Relaxed structures from a DFT study of the reaction SiH2I2* → SiH2I* + I* on Co/Si-terminated CoSi(100) precovered with 8.5 Cl per nm²

They can include metastable forms and reference structures, such as a clean host or a free molecule. Learned potentials proposed many of the starting structures, and made any amorphous part.

A slab (Cl10Co48Si48), relaxed in rev-vdW-DF2 with the first 48 atoms held:
106
Lattice="12.4992 0 0 -3.1248 9.3744 0 0 0 27.5" pbc="T T F"
Co 0 2.219 6
Co 6.25 2.219 6
Co 3.125 5.344 6
Co 9.374 5.344 6
Co 0 8.469 6
Co 6.25 8.469 6
Si 0.983 0 6.055
Si 7.232 0 6.055
Si 4.107 3.125 6.055
Si 10.357 3.125 6.055
Si 0.983 6.25 6.055
Si 7.232 6.25 6.055
Si 4.687 0.58 6.874
Si 10.937 0.58 6.874
Co 2.468 1.562 6.929
Co 8.718 1.562 6.929
Si 1.562 3.704 6.874
Si 7.812 3.704 6.874
Co -0.657 4.687 6.929
Co 5.593 4.687 6.929
Si -1.562 6.829 6.874
Si 4.687 6.829 6.874
Co 2.468 7.812 6.929
Co 8.718 7.812 6.929
Co 4.687 2.468 8.21
Co 10.937 2.468 8.21
Co 1.562 5.593 8.21
Co 7.812 5.593 8.21
Co -1.562 8.718 8.21
Co 4.687 8.718 8.21
Si 0.58 1.562 8.264
Si 6.829 1.562 8.264
Si 3.704 4.687 8.264
Si 9.954 4.687 8.264
Si 0.58 7.812 8.264
Si 6.829 7.812 8.264
Co 5.344 0 9.138
Co 11.594 0 9.138
Si 3.125 0.983 9.084
Si 9.374 0.983 9.084
Co 2.219 3.125 9.138
Co 8.469 3.125 9.138
Si 0 4.107 9.084
Si 6.25 4.107 9.084
Co -0.906 6.25 9.138
Co 5.344 6.25 9.138
Si 3.125 7.232 9.084
Si 9.374 7.232 9.084
Co 0.005 2.221 10.402
Co 6.259 2.217 10.409
Co 3.162 5.36 10.411
Co 9.392 5.362 10.41
Co 0.02 8.459 10.414
Co 6.246 8.463 10.447
Si 4.115 3.128 10.464
Si 10.35 3.111 10.49
Si 0.998 6.243 10.466
Si 7.233 6.253 10.498
Si -2.148 9.351 10.485
Si 4.114 9.351 10.533
Si 4.686 0.549 11.312
Co 2.474 1.526 11.277
Co 8.729 1.539 11.325
Si 1.576 3.661 11.301
Si 7.82 3.682 11.309
Co 5.612 4.645 11.338
Co -0.651 4.668 11.301
Si -1.538 6.8 11.334
Si 10.891 0.545 11.372
Si 4.722 6.791 11.352
Co 2.489 7.781 11.361
Co 8.76 7.777 11.355
Co 4.699 2.462 12.538
Co 1.61 5.546 12.526
Co 11.026 2.489 12.594
Co 7.846 5.585 12.567
Co -1.512 8.7 12.601
Si 0.616 1.51 12.731
Si 6.835 1.581 12.72
Co 4.611 8.63 12.723
Si 3.742 4.641 12.826
Si 9.974 4.735 12.76
Si 0.59 7.735 12.767
Si 6.871 7.797 12.783
Co 2.255 2.988 13.436
Co 8.549 3.104 13.4
Co 2.159 9.284 13.445
Co 8.535 9.287 13.448
Si 3.153 0.914 13.523
Si 0.116 3.991 13.539
Co -0.814 6.079 13.514
Co 5.438 6.091 13.475
Si 3.158 7.028 13.65
Si 6.385 3.969 13.714
Si 9.479 7.156 13.714
Si 9.992 1.488 14.321
Cl 8.342 0.092 14.817
Cl 4.128 0.317 15.409
Cl 1.213 3.326 15.42
Cl 5.849 3.233 15.625
Cl -0.523 6.209 15.628
Cl 5.755 6.428 15.552
Cl 11.429 0.533 15.672
Cl 9.249 3.06 15.662
Cl 8.89 6.71 15.674
Cl 2.657 6.871 15.67
